First-principles data

## charge-compensated Mo-doped polar orthorhombic ZrO2 (Pca2_1) with Mo on 12.5% and vacancies on 6.25% of the cation sites, stress-free, one quasi-random Zr26Mo4O64 cell, single domain, axis 1 the long one and 3 along the polarization as counted from fluorite
HSE results
remark: not checked against measurements; the polar phase is strongly distorted
elastic constant C44: 63 GPa
elastic constant C55: 28 GPa
elastic constant C66: 58 GPa

## polar o-HfO2 co-doped on the cation sublattice with Ga (12.5%) and Ta (12.5%), stress-free, one quasi-random Hf24Ga4Ta4O64 cell, single domain, axis 1 the long one and 3 along the polarization as counted from fluorite
r²SCAN results
remark: not checked against measurements; the polar phase is strongly distorted
elastic constant C44: 75 GPa
elastic constant C55: 22 GPa
elastic constant C66: 77 GPa

## Te-substituted Pca2₁ Hf0.5Zr0.5O2, 12.5% of cation sites, stress-free, one quasi-random Hf14Zr14Te4O64 cell, single domain, axis 1 the long one and 3 along the polarization as counted from fluorite
r²SCAN results
remark: not checked against measurements
elastic constant C44: 90 GPa
elastic constant C55: 88 GPa
elastic constant C66: 107 GPa

## polar o-ZrO2 co-doped on the cation sublattice with In (12.5%) and Nb (12.5%), stress-free, one quasi-random Zr24In4Nb4O64 cell, single domain, axis 1 the long one and 3 along the polarization as counted from fluorite
r2SCAN+rVV10 results
remark: not checked against measurements
elastic constant C44: 82 GPa
elastic constant C55: 78 GPa
elastic constant C66: 115 GPa

## polar o-phase of HfO2 (Pca2₁), (011) film at +2% biaxial strain, single domain, axis 1 the long one and 3 along the polarization as counted from fluorite
LDA results
remark: not checked against measurements
elastic constant C44: 93 GPa
elastic constant C55: 86 GPa
elastic constant C66: 131 GPa

## polar orthorhombic (Pca21) ZrO2 with Nd on 12.5% of the cation sites and compensating vacancies on 3.12% of the O sites, stress-free, one quasi-random Zr28Nd4O62 cell, single domain, axis 1 the long one and 3 along the polarization as counted from fluorite
GGA-PBEsol results
remark: not checked against measurements; the polar phase is strongly distorted
elastic constant C44: 63 GPa
elastic constant C55: 56 GPa
elastic constant C66: 73 GPa

## polar orthorhombic (Pca21) HfO2 with Y on 12.5% of the cation sites and compensating vacancies on 3.12% of the O sites, (001) film at 0% biaxial strain, one quasi-random Hf28Y4O62 cell, single domain, axis 1 the long one and 3 along the polarization as counted from fluorite
GGA-PBEsol results
remark: not checked against measurements
elastic constant C44: 75 GPa
elastic constant C55: 59 GPa
elastic constant C66: 101 GPa

## polar orthorhombic (Pca21) ZrO2 with Ba on 3.12% of the cation sites and compensating vacancies on 1.56% of the O sites, (001) film at +3% biaxial strain, one quasi-random Zr31BaO63 cell, single domain, axis 1 the long one and 3 along the polarization as counted from fluorite
r2SCAN+rVV10 results
remark: not checked against measurements
elastic constant C44: 72 GPa
elastic constant C55: 42 GPa
elastic constant C66: 74 GPa

## anion-doped polar o-HfO2 with 9.38% of the anion sites occupied by N and 4.69% of the O sites vacant as charge compensation, stress-free, Hf32O55N6 cell, single domain, axis 1 the long one and 3 along the polarization as counted from fluorite
GGA-PBEsol results
remark: not checked against measurements
elastic constant C44: 74 GPa
elastic constant C55: 71 GPa
elastic constant C66: 100 GPa

## polar orthorhombic (Pca21) HfO2 with Gd on 6.25% of the cation sites and compensating vacancies on 1.56% of the O sites, (111) film at -3% biaxial strain, one quasi-random Hf30Gd2O63 cell, single domain, axis 1 the long one and 3 along the polarization as counted from fluorite
r2SCAN+rVV10 results
remark: not checked against measurements
elastic constant C44: 93 GPa
elastic constant C55: 90 GPa
elastic constant C66: 132 GPa

## polar orthorhombic (Pca21) ZrO2 with Y on 6.25% of the cation sites and compensating vacancies on 1.56% of the O sites, (001) film at +3% biaxial strain, one quasi-random Zr30Y2O63 cell, single domain, axis 1 the long one and 3 along the polarization as counted from fluorite
r2SCAN+rVV10 results
remark: not checked against measurements
elastic constant C44: 72 GPa
elastic constant C55: 40 GPa
elastic constant C66: 74 GPa

## Al–Gd co-doped polar o-phase ZrO2 (Pca2_1) with Al on 6.25% and Gd on 6.25% of cation sites, compensated by vacancies on 3.12% of O sites, stress-free, one quasi-random Zr28Al2Gd2O62 cell, single domain, axis 1 the long one and 3 along the polarization as counted from fluorite
GGA-PBEsol results
remark: not checked against measurements; a more distorted form of the stress-free polar phase is lower
elastic constant C44: 68 GPa
elastic constant C55: 51 GPa
elastic constant C66: 93 GPa